Calculated properties

r2SCAN+rVV10 predicts that the reaction Hf-N + H2O → Hf-OH + H-N of one molecule with one Hf-N bond in amorphous Hf2Si2O5N2 (at one 2.01 Å bond picked for a low transition state, with the attacked Hf bonded to 3 O and 2 N, and the leaving N to 4 Hf at angles of 96°, 103° and 151° to the bond, with the molecule beside it, before it reacts) (remark: a learned potential made the glass; other bonds change too) has a distance from the attacked Hf to the leaving N of 2.04 Å, a distance from the attacked Hf to the molecule's O of 2.59 Å, a distance from the molecule's O to the transferred H of 0.99 Å and a distance from the leaving N to the transferred H of 2.35 Å.